Simulation summary

## Cd3SeTe2 (P-3m1)
vdW-DF3-opt2 results
cell volume per atom: 26 Å³ per atom

## SnBa5 (P4/mmm)
GGA-PBEsol results
density of states within about 0.2 eV of the Fermi energy: 1.464 states/eV per atom
polycrystalline shear modulus in the Voigt-Reuss-Hill approximation: 5.70 GPa
VRH-averaged elastic modulus E: 14.52 GPa
c11: 18.26 GPa
c12: 9.11 GPa
c13: 8.44 GPa

## Ti2CrCoPt2Al2 (Pmmm), +1.5% uniaxial strain along [100]
GGA-PBEsol results
unit-cell edge length a: 4.218 angstrom
b lattice parameter: 4.271 angstrom
c-axis lattice parameter: 6.053 angstrom
ρ: 9.909 g/cc
average nearest-neighbour interatomic distance: 2.587 angstrom
shortest Al nearest-neighbour distance: 2.582 angstrom

## PtCo6Rh (P4/mmm), (100) biaxial strain, ε = -4.5%
MACE-MPA-0 (machine-learned potential) results
cell volume per atom: 12 Å³ per atom

## Pt2ZrSi3 (I4/mmm)
MACE-MPA-0 (machine-learned potential) results
remark: without LO-TO splitting
highest optical phonon frequency at Γ: 465 cm⁻¹

## NiMnCu4Ge2S8 (Amm2)
TM results
magnetization M: 0.4 Bohr magnetons per atom

## ZrGeO4 (I41/a), +2.25% shear strain between [100] and [001]
vdW-DF results
remark: doubtful
hole effective mass (harmonic mean over directions): 1.524 m_0

## Sn2Ag3Ni3 (P4mm)
r²SCAN results
formation energy per atom: 0.0 eV atom⁻¹